Calculated properties

cubic Mg3N2 (Ia-3, No. 206) by r2SCAN → theoretical Kane energy EP of the lowest direct interband transition 8.80 eV
trigonal In4GaAl3Te8I4Br4 (P3m1, No. 156) by r2SCAN+rVV10 → theoretical Kane energy EP of the lowest direct interband transition 0.11 eV
Sc2WO6 (P2/c), gap: HSE06, wavelength: 589, thickness: 500 by r2SCAN → theoretical Kane energy EP of the lowest direct interband transition 0.69 eV
hexagonal Rb2Te2 (P6_3/mmc, No. 194) by r2SCAN+rVV10 → theoretical Kane energy EP of the lowest direct interband transition 0.84 eV